* CsPbClF2 [No. 99]: HSE06 calculated bandgap 4.16 eV
* Li4AuN [No. 166]: HSE06 calculated bandgap 0.33 eV
* Na2Hf(OH)6 [No. 148]: r2SCAN+rVV10 calculated bandgap 5.31 eV
* Li2AgCuTe2 [No. 26]: HSE06 calculated bandgap 1.57 eV